Calculated properties

Crystal & Case & Functional & Summed spin population Σρ(In) [electrons] & Summed spin population Σρ(N) [electrons] & Summed spin population Σρ(O) [electrons] & Summed spin population Σρ(Zn) [electrons] \\
\hline
ZnO & indium dopant on a zinc site neighboring a nitrogen dopant on an oxygen site, +1 charge state, S = 1/2, symmetry close to C1 & DFT-HSE06 & 0.00 & 0.70 & 0.19 & 0.11 \\